Calculated properties

The neutral potassium self-interstitial (K_i) in Ge1 K1 La1 Se4 in P21 (28-atom supercell, referenced to the pure elements) was studied in PBEsol, where its formation enthalpy equals -0.3 eV. Ir2 Ni1 in I4/mmm was studied in PBEsol, where its cell length a equals 2.680 Å and its unit-cell parameter c equals 10.78 Å.